1. hexagonal Pd2Ba2SbAs (space group #187): r2SCAN+rVV10 main component V_zz of the EFG tensor at Ba -5.98 ×10²¹ V/m², EFG asymmetry parameter η at the Ba site 0.00, magnitude of the Ba quadrupole coupling constant 34.1 MHz, position of the highest-frequency peak in the barium NQR spectrum 17.1 MHz, main component V_zz of the EFG tensor at Sb -14.9 ×10²¹ V/m², EFG asymmetry parameter η at the Sb site 0.00
2. tetragonal Ni4YbP2 (space group #136): r2SCAN main component V_zz of the EFG tensor at Ni -1.85 ×10²¹ V/m², EFG asymmetry parameter η at the Ni site 0.40, magnitude of the Ni quadrupole coupling constant 7.26 MHz, position of the highest-frequency peak in the nickel NQR spectrum 3.72 MHz, main component V_zz of the EFG tensor at P 2.14 ×10²¹ V/m², EFG asymmetry parameter η at the P site 0.64
3. cubic TaTi7N8 (space group #225): r2SCAN main component V_zz of the EFG tensor at Ta 0.00 ×10²¹ V/m²
4. monoclinic Cu2La5 (space group #15): r2SCAN main component V_zz of the EFG tensor at Cu 3.30 ×10²¹ V/m², EFG asymmetry parameter η at the Cu site 0.49, magnitude of the Cu quadrupole coupling constant 17.6 MHz, position of the highest-frequency peak in the copper NQR spectrum 9.12 MHz
5. La2Zn4Al3Ge (space group P-4m2): r2SCAN main component V_zz of the EFG tensor at La 4.67 ×10²¹ V/m², EFG asymmetry parameter η at the La site 0.82, magnitude of the La quadrupole coupling constant 23.3 MHz, position of the highest-frequency peak in the lanthanum NQR spectrum 4.63 MHz, main component V_zz of the EFG tensor at Ge -8.72 ×10²¹ V/m², EFG asymmetry parameter η at the Ge site 0.00
6. orthorhombic Pt5Ni2Ge (space group #55): r2SCAN main component V_zz of the EFG tensor at Ni -5.13 ×10²¹ V/m², EFG asymmetry parameter η at the Ni site 0.10, magnitude of the Ni quadrupole coupling constant 20.1 MHz, position of the highest-frequency peak in the nickel NQR spectrum 10.1 MHz, main component V_zz of the EFG tensor at Ge 7.58 ×10²¹ V/m², EFG asymmetry parameter η at the Ge site 0.47
7. orthorhombic Mo2Nb2Zr (space group #63): r2SCAN main component V_zz of the EFG tensor at Zr -3.49 ×10²¹ V/m², EFG asymmetry parameter η at the Zr site 0.31, magnitude of the Zr quadrupole coupling constant 14.9 MHz, position of the highest-frequency peak in the zirconium NQR spectrum 4.38 MHz
8. Nb4Cr2Si5 (space group Ibam): r2SCAN main component V_zz of the EFG tensor at Cr 2.34 ×10²¹ V/m², EFG asymmetry parameter η at the Cr site 0.23, magnitude of the Cr quadrupole coupling constant 8.49 MHz, position of the highest-frequency peak in the chromium NQR spectrum 4.29 MHz